Computed values

Calculations on the (0001) facet of In₂Pt₃ [P6₃/mmc, no. 194] with RPBE (remark: on (0001), next to Pt) yield an activation barrier Ea for dissociating gaseous H₂S on the surface, calculated with the RPBE functional of 0.42 eV and a RPBE energy of the H₂S dissociation transition state relative to the gas-phase molecule and clean surface of 0.42 eV.